Simulation summary

In0.125Al0.5625Ga0.3125Sb–Ga0.875Al0.125Sb heterointerface, (001) orientation, at the in-plane lattice constant of GaSb | HSE06 with spin–orbit coupling | conduction-band edge of Ga0.875Al0.125Sb above that of In0.125Al0.5625Ga0.3125Sb: -0.339 eV | valence-band edge of In0.125Al0.5625Ga0.3125Sb above that of Ga0.875Al0.125Sb: -0.140 eV | computed bandgap of In0.125Al0.5625Ga0.3125Sb: 1.195 eV | computed bandgap of Ga0.875Al0.125Sb: 0.716 eV
Al0.375Ga0.625Sb/In0.125Al0.875Sb on InAs(001) | HSE06 with spin–orbit coupling | conduction-band edge of In0.125Al0.875Sb above that of Al0.375Ga0.625Sb: 0.076 eV | valence-band edge of Al0.375Ga0.625Sb above that of In0.125Al0.875Sb: 0.175 eV | computed bandgap of Al0.375Ga0.625Sb: 1.064 eV | computed bandgap of In0.125Al0.875Sb: 1.315 eV
Ga0.4375Al0.5625As–In0.1875Al0.625Ga0.1875P heterointerface, (110) orientation, at the in-plane lattice constant of GaAs | HSE06 with spin–orbit coupling | conduction-band edge of In0.1875Al0.625Ga0.1875P above that of Ga0.4375Al0.5625As: -0.249 eV | valence-band edge of Ga0.4375Al0.5625As above that of In0.1875Al0.625Ga0.1875P: 0.428 eV | computed bandgap of Ga0.4375Al0.5625As: 1.943 eV | computed bandgap of In0.1875Al0.625Ga0.1875P: 2.122 eV
Zn0.0625Cd0.9375Se0.9375Te0.0625–MgS0.625Se0.0625Te0.3125 heterointerface, (001) orientation, at the in-plane lattice constant of InP | HSE06 with spin–orbit coupling | conduction-band edge of MgS0.625Se0.0625Te0.3125 above that of Zn0.0625Cd0.9375Se0.9375Te0.0625: 1.363 eV | valence-band edge of Zn0.0625Cd0.9375Se0.9375Te0.0625 above that of MgS0.625Se0.0625Te0.3125: 0.442 eV | computed bandgap of Zn0.0625Cd0.9375Se0.9375Te0.0625: 1.236 eV | computed bandgap of MgS0.625Se0.0625Te0.3125: 3.041 eV
In0.4375Al0.3125Ga0.25P–Al0.875In0.125P heterointerface, (001) orientation, at the in-plane lattice constant of In0.25Ga0.75P | HSE06 with spin–orbit coupling | conduction-band edge of Al0.875In0.125P above that of In0.4375Al0.3125Ga0.25P: -0.323 eV | valence-band edge of In0.4375Al0.3125Ga0.25P above that of Al0.875In0.125P: 0.358 eV | computed bandgap of In0.4375Al0.3125Ga0.25P: 2.114 eV | computed bandgap of Al0.875In0.125P: 2.149 eV
KNbO3/LaGaO3 on LaGaO3(001) | a dielectric-dependent hybrid with spin–orbit coupling (remark: this method failed a lab check: barrier for electrons) | conduction-band edge of LaGaO3 above that of KNbO3: 2.777 eV
La0.5Y0.5Sc0.75In0.25O3–lanthanum indate heterointerface, (001) orientation, at the in-plane lattice constant of La0.5Y0.5Sc0.75In0.25O3 | a dielectric-dependent hybrid with spin–orbit coupling (remark: this method failed a lab check: barrier for electrons) | conduction-band edge of LaInO3 above that of La0.5Y0.5Sc0.75In0.25O3: -1.334 eV
ZnSe/Hg0.1875Mg0.8125S on ZnSe(001) | HSE06 with spin–orbit coupling | conduction-band edge of Hg0.1875Mg0.8125S above that of ZnSe: -0.230 eV | valence-band edge of ZnSe above that of Hg0.1875Mg0.8125S: 1.100 eV | computed bandgap of ZnSe: 2.323 eV | computed bandgap of Hg0.1875Mg0.8125S: 3.194 eV
AlP0.75Sb0.25/Ge on Ge(110) | HSE06 with spin–orbit coupling (remark: this method failed a lab check: barrier for electrons) | conduction-band edge of Ge above that of AlP0.75Sb0.25: 0.221 eV
zinc telluride–Cd0.75Zn0.25Se heterointerface, (001) orientation, at the in-plane lattice constant of ZnTe | HSE06 with spin–orbit coupling | conduction-band edge of Cd0.75Zn0.25Se above that of ZnTe: -1.264 eV | valence-band edge of ZnTe above that of Cd0.75Zn0.25Se: 0.744 eV | computed bandgap of ZnTe: 1.989 eV | computed bandgap of Cd0.75Zn0.25Se: 1.469 eV
CdTe0.25S0.75–CdSe0.5S0.5 heterointerface, (001) orientation, at the in-plane lattice constant of InP | HSE06 with spin–orbit coupling | conduction-band edge of CdSe0.5S0.5 above that of CdTe0.25S0.75: -0.089 eV | valence-band edge of CdTe0.25S0.75 above that of CdSe0.5S0.5: 0.391 eV | computed bandgap of CdTe0.25S0.75: 1.353 eV | computed bandgap of CdSe0.5S0.5: 1.655 eV
zinc selenide–Hg0.5Zn0.5S0.875Te0.125 heterointerface, (001) orientation, at the in-plane lattice constant of ZnSe | HSE06 with spin–orbit coupling | conduction-band edge of Hg0.5Zn0.5S0.875Te0.125 above that of ZnSe: -1.045 eV | valence-band edge of ZnSe above that of Hg0.5Zn0.5S0.875Te0.125: -0.096 eV | computed bandgap of ZnSe: 2.323 eV | computed bandgap of Hg0.5Zn0.5S0.875Te0.125: 1.182 eV